DFT results

Formula & System & Functional & Remark & Binding energy (positive if they attract) (Mg_Al(-1) + Mg_Al(-1) → Mg_Al–Mg_Al(-2)) [eV] \\
\hline
rhombohedral perovskite lanthanum aluminate & magnesium–magnesium complex (Mg_Al–Mg_Al) & HSE & a level of Mg_Al–Mg_Al may be missing & -0.27 \\